DFT results

body-centered cubic Li by DFT (r2SCAN) -> average DOS within approximately ±0.2 eV of the Fermi level 0.437 states/eV per atom, average Fermi velocity 9.319 10⁵ m/s, VRH shear modulus G 4.26 GPa, E_Hill 11.55 GPa, C11 14.25 GPa, C12 12.65 GPa [experiment: shear modulus = 4.3 GPa (bcc), Young's modulus = 11.7 GPa (bcc), C11 = 13.42 GPa (bcc, single crystal, 298 K, adiabatic), C12 = 11.4 GPa (300 K)]
L10 CoPt (P4/mmm) by DFT-PBE -> average DOS within approximately ±0.2 eV of the Fermi level 1.139 states/eV per atom, average Fermi velocity 3.794 10⁵ m/s, spin polarisation of the electronic states near the Fermi level -64.51 %, VRH shear modulus G 108.8 GPa, E_Hill 280.1 GPa, C11 424.1 GPa [experiment: CoPt (phase not stated): Young's modulus = 196.13 GPa (tempered after quenching, partly ordered)]
CdHgO2 (P4/mmm, tetragonal), (001) in-plane biaxial strain of +1.6% by DFT-PBE -> average DOS within approximately ±0.2 eV of the Fermi level 0.148 states/eV per atom, strain energy per atom 1.878 meV per atom, mean in-plane stress σ∥ (positive = tensile) 1.476 GPa, average Fermi velocity 3.701 10⁵ m/s
Ge3C (P63mc, hexagonal) by rSCAN -> average DOS within approximately ±0.2 eV of the Fermi level 0.153 states/eV per atom
FeCo2Ni2 (I4/mmm, tetragonal) by WC -> average DOS within approximately ±0.2 eV of the Fermi level 1.106 states/eV per atom, spin polarisation of the electronic states near the Fermi level -69.96 %, max. atomic spin moment ms 2.613 μ_B
Ba3Al2Si2 (Immm, orthorhombic), (100) in-plane biaxial strain of -3% by DFT (r2SCAN) -> average DOS within approximately ±0.2 eV of the Fermi level 0.401 states/eV per atom, strain energy per atom 16.57 meV per atom, mean in-plane stress σ∥ (positive = tensile) -2.872 GPa
TiRuO4 (Cmmm, orthorhombic), (100) in-plane biaxial strain of +3% by DFT-PBE -> average DOS within approximately ±0.2 eV of the Fermi level 0.635 states/eV per atom, spin polarisation of the electronic states near the Fermi level -49.00 %, max. atomic spin moment ms 0.877 μ_B, strain energy per atom 30.99 meV per atom, mean in-plane stress σ∥ (positive = tensile) 14.18 GPa
CrVO3 (R3c, rhombohedral) by DFT-PBEsol -> average DOS within approximately ±0.2 eV of the Fermi level 0.446 states/eV per atom, spin polarisation of the electronic states near the Fermi level -99.99 %, max. atomic spin moment ms 1.941 μ_B
MnAlPb (P4/nmm, tetragonal) by DFT-PBE -> average DOS within approximately ±0.2 eV of the Fermi level 0.495 states/eV per atom, spin polarisation of the electronic states near the Fermi level 27.71 %, max. atomic spin moment ms 2.550 μ_B
Co3Ti2Si4 (P-3m1, trigonal) by DFT (LDA) -> average DOS within approximately ±0.2 eV of the Fermi level 0.704 states/eV per atom
Ag2AuSn (P3m1, trigonal), fixed Ag2CuSn cell by WC (remark: doubtful) -> average DOS within approximately ±0.2 eV of the Fermi level 0.287 states/eV per atom
MnVAsP (P3m1, trigonal), under an applied pressure of 3 GPa by optB86b-vdW -> average DOS within approximately ±0.2 eV of the Fermi level 0.714 states/eV per atom, average Fermi velocity 2.254 10⁵ m/s, spin polarisation of the electronic states near the Fermi level 3.61 %, max. atomic spin moment ms 1.706 μ_B